* orthorhombic NiSrS$_{2}$O (Cmcm, No. 63): DFT-r2SCAN (remark: doubtful: the cell and its end members may not have kept one structure) enthalpy of mixing ΔH$_{mix}$ from the P63/mmc end members SrNiO$_{3}$ and SrNiS$_{3}$ 37.96 meV per atom